Computed values

- Cs2La3Y3Ge5Se7 in P1, No. 1, (001) surface plane: r²SCAN γ_surf 0.22 J/m2